Computed values

Crystal; Space group; System; Theory; Calculated band-gap energy [eV]
Cd2HfO4; C2/m; +0.75% biaxial strain in the (001) plane; DFT-PBEsol; 1.69
ordered LiIn0.5Ga0.5Se2; I-4; +3% uniaxial strain along [001], other dimensions held; DD-r²SCANH; 3.35
Ce2O2Se; P-3m1; on the lattice of Ce2O2S; PBEsol+SOC; 0.00
sodium hydroselenide; C2; on the lattice of NaHS; HSEsol; 3.46
LuNa2GaS4; I-4; -; optB88-vdW+U; 2.99
Ag2CdGeTe2Se2; C2; +1.5% biaxial strain in the (100) plane; evGW0@r²SCAN; 0.52
SrAl2Te4; P4/nbm; -3% biaxial strain in the (110) plane; DFT (LDA); 0.97
potassium ozonide; P21; -; hybrid DFT (HSE06); 0.00
Ba2Li; I4/mcm; -; OFR2; 0.00
LaCaCu2Ga2; P-3m1; on the lattice of SrCaCu2Ga2; optB88-vdW; 0.00
Mg2ZnO3; Cc; -; hybrid DFT (HSE06); 4.14
Hg3Zn2Te5; I-4m2; +2.4% uniaxial strain along [001]; DFT (r2SCAN); 0.18